We ran HSEsol on a sheet of CrTaTe4 and found that its largest atomic spin magnetic moment is 3.134 μB.
When In4AsPSb2 [Pm] (-1% uniaxial strain along [100]) is calculated with PBE, the E_strained − E_unstrained is 0.405 meV/atom and the σ (uniaxial, tension positive) is -0.402 GPa.
We ran MACE-MPA-0+D3(BJ) (machine-learned potential) on Na2ZnSnO4 [C2221] and found that its bulk modulus K is 53 GPa.
We ran SevenNet-0 (machine-learned potential) on the sodium rhenium molybdenum oxide Na2ReMoO6 [R-3, no. 148] (+2.4% shear strain between [1-100] and [0001]) and found that its E_strained − E_unstrained is 0.607 meV/atom and its stress in shear is 0.792 GPa.
We ran PBE+D3(BJ) on Cu1 S3 Sc2 Se1 [P-6m2, no. 187] (-1.5% uniaxial strain along [11-20]) and found that its lattice parameter a is 3.754 Å, its lattice constant c is 12.06 Å, its calculated density is 3.750 g/cm³, its mean NN distance is 2.424 Å, its minimum distance from S to its nearest neighbors is 2.155 Å and its longest S bond length in the first coordination shell is 2.471 Å.
When the silver tantalum niobium sulfide Ag2TaNbS6 [Pmc21, no. 26] is calculated with MACE-MPA-0 (machine-learned potential), the atomic volume is 23.9 Å^3/atom.
We ran LDA on the calcium ruthenium oxide CaRuO3 [I4/mcm, no. 140] and found that its electronic density of states near the Fermi level (within about 0.2 eV) is 0.767 states/eV per atom, its spin polarization around the Fermi energy is -19.16 % and its largest atomic spin magnetic moment is 0.667 μB.
When NbPI [P-6m2] (+1.5% biaxial strain in the (0001) plane) is calculated with PBE+D3(BJ), the computed energy gap is 0.00 eV.